| Crystal | Method | Remark | Result |
|---|---|---|---|
| substitutional chlorine impurity (Cl_O) in amorphous In-Ga-Zn-O of composition In:Ga:Zn = 10:1:1 | HSE | a learned potential made the glass; not checked against measurements; the sites that gave a value needn't be typical | σ(ΔE_rxn) over sites for filling V_O from ½Cl2 (q = 0 → +1, E_F = E_C) 0.84 eV; σ(ΔE_rxn) over sites for filling V_O from ½Cl2 (q = +2 → +1, E_F = E_C) 0.22 eV |
| F on O's site in amorphous InGaZnO4 of low density (4.75 g/cm³) | HSE06 (relaxed in HSE06) | a learned potential made the glass; not checked against measurements; the sites that gave a value needn't be typical | σ(ΔE_rxn) over sites for filling V_O from ½F2 (q = +2 → +1, E_F = E_C) 0.47 eV |